DFT results

Formula, Space group, Theory, Remark, ΔE_mix vs. C2/m Fe2Co3Ni3 and C2/m Fe2Co3Pd3 [meV per atom]
Fe4Co6NiPd5, "P-1, No. 2", EAM (force field), "doubtful: the cells may differ in a second way, such as a distortion that only some of them made, so their differences needn't come from the stated change", 4.978